DFT results

Q: What does r²SCAN on HSE06 geometries give for the Sb(Ge)-V(Ge) complex in argutite (GeO2) (charge -2, spin 1/2, about C1 symmetry, nucleus: Sb with 6 O at 1.86 to 2.04 Å, part of the defect, 4.44 Å from the atom with the most spin) (remark: the sign means little, as η is near 1)?
A: The ¹²¹Sb nuclear quadrupole coupling constant is -147 MHz.

Q: What does HSE06 give for Sb(La) in A-type La2O3 (charge -1, spin 1/2, about Cs symmetry, nucleus: Sb with 3 O at 2.04 to 2.17 Å, part of the defect and with the most spin) (remark: this charge is never the stable one)?
A: The ¹²¹Sb nuclear quadrupole coupling constant is 581 MHz, the asymmetry parameter η is 0.27, the ∫(ρ↑ − ρ↓) dV over the atom's Voronoi cell is 0.471 electrons, the s-projected spin magnetization within the atom's PAW sphere is 0.013 electrons, the Np↑ − Np↓ in the atom's PAW sphere is 0.263 electrons and the d-projected spin magnetization within the atom's PAW sphere is 0.012 electrons.